{"formula": "zinc-blende InSb", "sg": "F-43m", "case": "Nb substituting for In, 1 in 16", "xc": "PBEsol+DMFT", "largest paramagnetic-state d-shell local moment at long times [μB]": 1.899, "highest instantaneous on-site magnetic moment of the d electrons [μB]": 2.390}
{"formula": "cubic Fe4ZrHf", "sg": "F-43m, No. 216", "case": "Mn substitutional on Fe (MnFe), 1 in every 16 substituted", "xc": "PBEsol+DMFT", "largest paramagnetic-state d-shell local moment at long times [μB]": 1.230, "highest instantaneous on-site magnetic moment of the d electrons [μB]": 2.357}
{"formula": "tetragonal V3Te2", "sg": "I4/mmm, No. 139", "xc": "PBEsol+DMFT", "largest paramagnetic-state d-shell local moment at long times [μB]": 0.229, "highest instantaneous on-site magnetic moment of the d electrons [μB]": 1.937, "quasiparticle mass renormalisation": 1.298}
{"formula": "monoclinic V2Sc2O7", "sg": "C2/m, No. 12", "xc": "PBEsol+DMFT", "largest paramagnetic-state d-shell local moment at long times [μB]": 0.814, "highest instantaneous on-site magnetic moment of the d electrons [μB]": 1.607}
{"formula": "tetragonal Mn2TaHf", "sg": "P4/mmm, No. 123", "xc": "PBEsol+DMFT", "largest paramagnetic-state d-shell local moment at long times [μB]": 0.273, "highest instantaneous on-site magnetic moment of the d electrons [μB]": 1.845}
{"formula": "rhombohedral Al2CuCo2", "sg": "R-3m, No. 166", "case": "neutral vacant Cu site (VCu), periodic cell with 35 atoms", "xc": "PBEsol+DMFT", "largest paramagnetic-state d-shell local moment at long times [μB]": 0.604, "highest instantaneous on-site magnetic moment of the d electrons [μB]": 1.529}
{"formula": "cubic CoMn2Ge", "sg": "F-43m, No. 216", "xc": "PBEsol+DMFT", "largest paramagnetic-state d-shell local moment at long times [μB]": 3.316, "highest instantaneous on-site magnetic moment of the d electrons [μB]": 3.521}
{"formula": "tetragonal NbNiO4", "sg": "I41md, No. 109", "xc": "PBEsol+DMFT", "largest paramagnetic-state d-shell local moment at long times [μB]": 0.855, "highest instantaneous on-site magnetic moment of the d electrons [μB]": 1.383}